{"formula": "hydroxylated (101) face of α-cristobalite SiO₂ with 4.9 OH nm⁻² present as single silanols", "case": "band of the antisymmetric Ru-C stretch of C bonded to O and Ru (one mode per cell) at the reacting site after the step O-H* + RuCpEt(CO)2 → O-Ru(C5H5)(CO)2* + C2H6, 1.6 nm² cell", "xc": "DFT-PBEsol", "remark": "the product may have lower forms", "mean internuclear distance r of the bonds taking part in the stretch [Å]": 1.855}